Task: estimate the HSE result for Li2Ca3Br8 (lithium calcium bromide) in Cmce.
Answer: calculated E_gap 5.80 eV

Task: estimate the r²SCAN result for Ba5Sn2Bi intermetallic in I4/mcm.
Answer: mean Ba Bader volume 35.0 Å3, mean Sn Bader volume 52.0 Å3 and mean Bi Bader volume 65.8 Å3